## silicon on the aluminum site near the interface of a-Al2O3 on a-SiO2, z = 1.7 Å into a-Al2O3 (z = 0 at interface 2), bonding neighbors: 4 O
TASK results
remark: one site in one model; a metastable level in HSE06; includes a wider rearrangement of the stack; not converged with the cell's size; an unsure charge correction; the same calculation in HSE06 missed its lab check
0/-1 CTL referenced to the VBM of amorphous Al2O3: 2.70 eV